Calculated properties

With optB86b-vdW on r2SCAN geometries, we obtain for palladium impurity atoms dissolved in trigonal tungsten semicarbide (P-31m, no. 162) (Δμi ≤ 0 and vacancy E_f ≥ 0 as the only bounds on the rich limits, no limits from other compounds) (remark: not checked against measurements) a W-rich equilibrium activation enthalpy of interstitial diffusion, with its most stable site as the zero of energy of 4.55 eV and a C-rich equilibrium activation enthalpy of interstitial diffusion, with its most stable site as the zero of energy of 4.63 eV.